Calculated properties

1. the gas-phase dissociative electron attachment e⁻ + Si(OtBu)2 → Si(OtBu)⁻ + OtBu: PBE0-D3(BJ)//ωB97X-D3(BJ) (remark: not checked against measurements) thermodynamic threshold (T = 0 K) 4.06 eV
2. gas-phase dissociative ionization e⁻ + GeH2(SMe2) → GeH(SMe2)⁺ + H + 2 e⁻: PBE0-D3(BJ)//ωB97X-D3(BJ) (remark: not checked against measurements) thermodynamic threshold (T = 0 K) 9.11 eV
3. InH(NiPr2)⁻ formation by electron attachment to gas-phase InH2(NiPr2) with loss of a neutral hydrogen atom: r²SCAN-D4//ωB97X-D3(BJ) (remark: not checked against measurements) thermodynamic threshold (T = 0 K) 1.28 eV
4. gas-phase dissociative ionization e⁻ + Sn(tBu)(NMe2)3 → Sn(tBu)(NMe2)2⁺ + NMe2 + 2 e⁻: ωB97M-V//ωB97X-D3(BJ) (remark: not checked against measurements) thermodynamic threshold (T = 0 K) 8.44 eV
5. the gas-phase ion-pair formation e⁻ + SnCl3(acac) → SnCl3⁻ + acac⁺ (rearranged) + e⁻, acac: acetylacetonato: ωB97M-V//ωB97X-D3(BJ) (remark: not checked against measurements) thermodynamic threshold (T = 0 K) 7.29 eV
6. ion-pair production in the gas phase (e + CaBr2 → CaBr⁺ + Br⁻ + e): r²SCAN-D4//ωB97X-D3(BJ) (remark: not checked against measurements) thermodynamic threshold (T = 0 K) 6.98 eV
7. gas-phase dissociative ionization e⁻ + CF2=CFCH=CH2 → CH2CHCCF2 + F⁺ + 2 e⁻, parent molecule: 1,1,2-trifluoro-1,3-butadiene: CCSD(T)//ωB97X-D3(BJ) thermodynamic threshold (T = 0 K) 22.19 eV
8. PHF⁻ formation by electron attachment to gas-phase PH2F with loss of a neutral hydrogen atom: CCSD(T)//ωB97X-D3(BJ) (remark: not checked against measurements) thermodynamic threshold (T = 0 K) 2.29 eV
9. MoO2F⁻ formation by electron attachment to gas-phase MoO2FCl with loss of a neutral chlorine atom: PBE0-D3(BJ)//ωB97X-D3(BJ) (remark: not checked against measurements) thermodynamic threshold (T = 0 K) 2.11 eV
10. gas-phase dissociative electron attachment e⁻ + SiMe3(iPr) → SiMe2(iPr)⁻ + CH3: r²SCAN-D4//ωB97X-D3(BJ) (remark: not checked against measurements) thermodynamic threshold (T = 0 K) 2.79 eV
11. gas-phase dissociative ionization e⁻ + GeMeCl → GeCl⁺ + CH3 + 2 e⁻: r²SCAN-D4//ωB97X-D3(BJ) (remark: not checked against measurements) thermodynamic threshold (T = 0 K) 10.00 eV
12. the gas-phase dissociative electron attachment e⁻ + W(CO)(N2) → W(N2)⁻ + CO: PBE0-D3(BJ)//ωB97X-D3(BJ) (remark: not checked against measurements; a ground state's spin is unsure) thermodynamic threshold (T = 0 K) 0.70 eV
13. the gas-phase dissociative electron attachment e⁻ + SrBr2 → SrBr + Br⁻: r²SCAN-D4//ωB97X-D3(BJ) (remark: not checked against measurements) thermodynamic threshold (T = 0 K) 1.04 eV
14. gas-phase dissociative ionization e⁻ + B(CH2Ph)Cl2 → BCl2⁺ + CH2Ph + 2 e⁻: ωB97M-V//ωB97X-D3(BJ) (remark: not checked against measurements) thermodynamic threshold (T = 0 K) 11.24 eV
15. SiH2(OH)⁻ formation by electron attachment to gas-phase SiH3(OH) with loss of a neutral hydrogen atom: B2GP-PLYP-D3(BJ)//ωB97X-D3(BJ) (remark: not checked against measurements) thermodynamic threshold (T = 0 K) 2.81 eV
16. gas-phase dissociative electron attachment e⁻ + AlHEt2 → AlEt2⁻ + H: PBE0-D3(BJ)//ωB97X-D3(BJ) (remark: not checked against measurements) thermodynamic threshold (T = 0 K) 2.51 eV
17. gas-phase dissociative electron attachment e⁻ + In(OMe) → In + OCH3⁻: PBE0-D3(BJ)//ωB97X-D3(BJ) (remark: not checked against measurements) thermodynamic threshold (T = 0 K) 1.86 eV
18. gas-phase electron-impact dissociative ionization YCl3(OH2) + e⁻ → Cl⁺ + YCl2(OH2) + 2e⁻: r²SCAN-D4//ωB97X-D3(BJ) (remark: not checked against measurements) thermodynamic threshold (T = 0 K) 18.59 eV
19. gas-phase dissociative ionization e⁻ + CH2NMe2 → NMe2 + CH2⁺ + 2 e⁻, parent molecule: dimethylaminomethyl radical: CCSD(T)//ωB97X-D3(BJ) (remark: not checked against measurements) thermodynamic threshold (T = 0 K) 14.42 eV
20. gas-phase dissociative electron attachment e⁻ + SnH(NMe2) → Sn(NMe2) + H⁻: B2GP-PLYP-D3(BJ)//ωB97X-D3(BJ) (remark: not checked against measurements) thermodynamic threshold (T = 0 K) 2.12 eV
21. SiBr3⁻ formation by electron attachment to gas-phase SiHBr3 with loss of a neutral hydrogen atom: B2GP-PLYP-D3(BJ)//ωB97X-D3(BJ) (remark: not checked against measurements) thermodynamic threshold (T = 0 K) 0.58 eV
22. gas-phase electron-impact dissociative ionization InClI2 + e⁻ → I⁺ + InClI + 2e⁻: B2GP-PLYP-D3(BJ)//ωB97X-D3(BJ) (remark: not checked against measurements) thermodynamic threshold (T = 0 K) 12.86 eV
23. CF3CH(O)CF3⁻ formation by electron attachment to gas-phase (CF3)2CHOH with loss of a neutral hydrogen atom, parent molecule: hexafluoroisopropanol: r²SCAN-D4//ωB97X-D3(BJ) (remark: not checked against measurements) thermodynamic threshold (T = 0 K) 1.21 eV
24. electron-impact dissociative attachment of RuOF2 gas forming RuOF and F⁻: B2GP-PLYP-D3(BJ)//ωB97X-D3(BJ) (remark: not checked against measurements; a ground state's spin is unsure; spin-contaminated) thermodynamic threshold (T = 0 K) 0.92 eV